compound  space group  system  theory  remark  result
dissociation of adsorbed hfac into CF₃C(O)CC(CF₃)O* and H* on Ir(100)  -  hfac: hexafluoroacetylacetonate  harmonic transition-state theory on optB88-vdW//rev-vdW-DF2  the same calculation in rev-vdW-DF2 missed its lab check on barriers  log10(k_f/s⁻¹) at 200 °C 4.9; log10(k_f/s⁻¹) at 300 °C 6.4; log10(k_f/s⁻¹) at 400 °C 7.4; base-10 logarithm of the per-site reverse rate constant in s⁻¹ at 300 °C and unit coverages 4.1
amorphous WO3  -  reaction W-O + H2O → W-OH + H-O of one molecule with one W-O bond, at one 1.94 Å bond picked as typical, with the attacked W bonded to 6 O, and the leaving O to 2 W at an angle of 121° to the bond, in the product  r2SCAN+rVV10  a learned potential made the glass; other bonds change too; its cells are open ones, with large voids  W–O distance (attacked atom to leaving atom) 4.04 Å; interatomic distance from the attacked W center to the O of the reacting molecule 1.82 Å; distance of the transferred hydrogen atom from the molecule's oxygen atom 2.88 Å; leaving O–transferred H separation 1.03 Å
wurtzite aluminum nitride  P6₃mc  complex of Al-site Li and Al-site Ge, ground-state structure at each charge state q  DD-r2SCAN  not checked against measurements  lowest principal elastic dipole moment at charge 0 (positive sign: defect expands the lattice) 2.5 eV; intermediate eigenvalue of the elastic dipole tensor in charge state 0 (positive for lattice expansion) 6.1 eV; largest eigenvalue of the defect force-dipole tensor at charge 0 (positive when the defect expands the lattice) 6.3 eV
the gas-phase protolysis Co(CH2CHCH2)(CO)3 + H2O2 → Co(OOH)(CO)3 + CH3CHCH2  -  -  r2SCAN-D4//ωB97X-D3(BJ)  the same calculation in ωB97M-V missed its lab check on transition metals' reaction enthalpies  ΔH of reaction at 298 K 59.9 kJ/mol
the reaction HI* → H* + I* on Si-terminated MnP-type RhSi(011) (axes b < a < c) precovered with 8.8 I per nm²  -  1.58 nm² cell  harmonic transition-state theory on r2SCAN+rVV10//rev-vdW-DF2  the same calculation in rev-vdW-DF2 missed its lab check on clean surfaces' barriers; the barrier may be too high, as the path starts above the reactants' lowest state; the barrier may be too low, as DFT didn't follow the whole path  log10(k_f/s⁻¹) at 200 °C -1.0; log10(k_f/s⁻¹) at 300 °C 1.2; log10(k_f/s⁻¹) at 400 °C 2.8; log10 of the unblocked reaction probability per gas-surface encounter at 300 °C (no blocking by the layer) -10.6
MoF₅ on the Si-terminated (110) surface of Mo₃Si precovered with 5.2 I/nm²  -  supercell area of 1.35 nm²  optB88-vdW//rev-vdW-DF2  the same calculation in rev-vdW-DF2 missed its lab check on clean surfaces  adsorption energy (negative values indicate binding) -2.23 eV
4H-SiC  P63mc  Al on Si's site next to interstitial C, 4H polytype, charge +1, on the Si site with 4 C at 1.89 to 1.90 Å and the C site with 4 Si at 1.89 Å, atom: C with 1 C at 1.25 Å, 1 Si at 1.81 Å and 1 Al at 2.04 Å, part of the defect  PBEsol ΔSCF on r2SCAN geometries  such values missed their lab check; less sure, as charge may have moved towards the hole  C 1s BE shift referenced to the mean over C sites in the pristine host 1.64 eV
wurtzite CdS  P63mc  Pt on Cd's site  HSE06 hybrid DFT  -  nearest-neighbour Pt–S distance, charge state +1 2.37 Å; Pt off-site displacement, q = +1 0.02 Å; nearest-neighbour Pt–S distance, charge state 0 2.38 Å; Pt off-site displacement, q = 0 0.31 Å; nearest-neighbour Pt–S distance, charge state -1 2.29 Å; Pt off-site displacement, q = -1 0.85 Å
amorphous mixed oxide of indium, gallium and zinc in the atomic proportions 1:4:1  -  Ga atom (bonded to 4 O; 3.24 Å from the defect) at interstitial H (charge -1; as H on metal; nearest metals Ga at 1.6 Å, Zn at 1.8 Å, Ga at 2.8 Å, Ga at 2.9 Å and In at 3.1 Å)  HSE06 on r2SCAN geometries  such values missed their lab check; a learned potential made the glass; usually not the lowest form at this charge; includes a lasting rearrangement of the glass; the sign means little, as η is near 1  ⁷¹Ga quadrupolar coupling constant C_Q 13.3 MHz
dissociation of adsorbed Al(N(CH₃)₂)Cl into adsorbed Al(N(CH₃)₂) and adsorbed Cl on the Al-terminated NiAl(100) surface  -  -  r2SCAN+rVV10//rev-vdW-DF2  the same calculation in rev-vdW-DF2 missed its lab check  activation barrier relative to the adsorbed reactant 0.58 eV
single Zr atom adsorbed on Ta(110)  -  -  DFT (PBEsol)  the same calculation in r2SCAN+rVV10 missed its lab check on metal adatoms  adsorption energy relative to the free atom (negative = bound) -6.405 eV
shorted FeCAP made of (001)-oriented Pca21 Hf₀.₅Zr₀.₅O₂ and (111)-oriented, titanium-terminated TiN electrodes  -  8 cation planes thick, ordered alloy, rock-salt TiN strained to fit the film, abrupt single-domain model, polarization counted from cubic fluorite, with Zr in place of all the outermost cations at its top interface, polarized toward the top interface  r2SCAN+rVV10  not checked against measurements  out-of-plane polarization P_z of the film's central structure, evaluated at zero field with cubic fluorite as the reference 49.1 μC/cm²; electric displacement field at the center of the film 47.8 μC/cm²; relative change in out-of-plane lattice spacing from bulk to film center at the same in-plane lattice 0.1 %; mean bulk cation–anion polar displacement along the out-of-plane direction 0.29 Å
reaction Si(CH₃)₂(OSiH₃)(CH₂CH₂CF₃) + HF → SiF(CH₃)₂(CH₂CH₂CF₃) + SiH₃(OH) in aqueous solution  -  1 mol dm⁻³ in pure water, undissociated forms, no explicit solvent  PBE0-D3(BJ)/SMD//B3LYP-D4  checked against only a few measurements; the continuum hydrates HF too weakly  reaction free energy at 25 °C -30.4 kJ/mol
nickel monosilicide  Pnma  Al–C complex, with Al substituting for Si and C sitting off-center in the Ni vacancy,, MnP structure, 96-atom host supercell  RPBE on rescaled r2SCAN geometries  not checked against measurements; may include binding to the vacancy beside C; the interaction reaches far, so further shells and periodic images may matter; only an order of magnitude, with no vibrational entropy  log₁₀ K_eq for the pairing reaction X + Y ⇌ XY at 100 °C (dilute limit, concentrations normalized per host atom) 3.9; log₁₀ K_eq for the pairing reaction X + Y ⇌ XY at 400 °C (dilute limit, concentrations normalized per host atom) 2.5
clean Pt(111)  -  reacted SiMe3(NHSiMe3) (split into C5H16NSi2 (on Pt) and CH3 (on Pt)), adsorbate coverage of 0.94 per nm²  r2SCAN on r2SCAN+rVV10 geometries  other products may be lower  Φ_(surface+adsorbate) 4.29 eV
rutile titania  P4₂/mnm  Ti-site W, charge 0, spin 1, about Cs symmetry, nucleus: O with 3 Ti at 1.88 to 2.03 Å, 2.03 Å from the atom with the most spin  HSE06 hybrid DFT  -  isotropic ¹⁷O HFCC 2.99 MHz; electron–nuclear dipolar coupling constant T for ¹⁷O (A∥ = A_iso + 2T) -1.42 MHz; e²qQ/h for ¹⁷O 1.33 MHz; quadrupole asymmetry parameter 0.82; ∫(ρ↑ − ρ↓) dV over the atom's Voronoi cell 0.015 electrons; PAW-sphere s spin population of the atom -0.001 electrons